| Compound | Symmetry | Case | Functional | Remark | Result |
|---|---|---|---|---|---|
| HfO$_2$ (Pca2₁) | - | (111) film, ε$_{xx}$ = ε$_{yy}$ = 0%, lowest unconstrained switching pathway found, 32 f.u. switched | r²SCAN | not checked against measurements | switching barrier 66.7 meV per formula unit |
| diamond cubic Si | Fd-3m | Sc on Si's site, net spin 0 μB at charge +1 and 1 μB at charge 0, in a metastable form at charge 0 | r²SCAN | it has rearranged away from the named sites; such values missed their lab check | emission width at 0 K (electron capture at charge +1) 0.07 eV |
| zinc-blende InP | F-43m | interstitial H, charge +1 | r2SCAN + T-matrix | not checked against measurements; the defect's scattering is probably a little low; a weak resonance can come from the cell's size; rough, as an atom is too loosely held to be harmonic | resonant phonon-scattering frequency 1.3 THz |
| clean (0001) surface of β-Si$_3$N$_4$ | - | Hf atom (bonded to 9 N of the surface) of the adsorbed product of the step HfCl3* → HfCl2* + Cl* (earlier: HfCl4 dissociates at its bond to Cl), surface coverage 0.67 nm⁻² | HSE06 ΔSCF on r2SCAN+rVV10 geometries | not checked against measurements; the surface is metastable, as it has a lower form; the product may have lower forms; less sure, as electrons probably drifted into a level that the hole pulls down; less sure for a transition metal in a compound | core-level Hf 4f7/2 binding-energy shift (relative to Hf bonded to 4 Cl in gaseous HfCl4) -2.06 eV |